## double perovskite Ba$_{2}$MoO$_{6}$Zn(110) surface, 8.7 Å film
PBE results
surface energy γ: 0.71 J m⁻²

## Mo$_{3}$Te$_{3}$Tl(0001) surface (P6$_{3}$/m), 9.1 Å film
PBE results
remark: doubtful: it includes the strain energy of another functional's geometry
surface energy γ: 0.73 J m⁻²

## trigonal Te (P3121), (0001) surface, 10.0 Å film
RPBE+D3 results
remark: doubtful: it includes the strain energy of another functional's geometry
surface energy γ: 0.48 J m⁻²

## HfO$_{2}$(100) surface (Pca2$_{1}$), 7.8 Å film
AM05 results
remark: doubtful: it includes the strain energy of another functional's geometry
surface energy γ: 1.45 J m⁻²

## MgNiO$_{2}$(11$\bar{2}$0) surface (R$\bar{3}$m), 7.4 Å film
PET-OMat-S (machine-learned potential) results
surface energy γ: 2.09 J m⁻²

## SiTa$_{2}$(101) surface (I4/mcm), 7.9 Å film
SevenNet-0 (machine-learned potential) results
surface energy γ: 2.47 J m⁻²

## Al2NP (P3m1), (11-20) surface, 6.9 Å film
LAK results
remark: doubtful: it includes the strain energy of another functional's geometry
surface energy γ: 0.42 J m⁻²

## MgO(100) surface (P4$_{2}$/mnm), 11.1 Å film
rigid-ion Morse (force field) results
surface energy γ: 0.93 J m⁻²
measured: MgO (phase not stated): surface energy = 1.2 J/m² ((100) face, 77 K)